{"formula": "monoclinic Ba2GeP2", "sg": "P2_1/c", "case": "substitutional Si impurity at the P site (SiP), site 4e at 0.24 0.1 0.67", "xc": "r2SCAN+rVV10 with HSE06 band edges", "number of unpaired electrons in the +1 charge state": 0.00, "number of unpaired electrons in the 0 charge state": 1, "number of unpaired electrons in the -1 charge state": 0.00}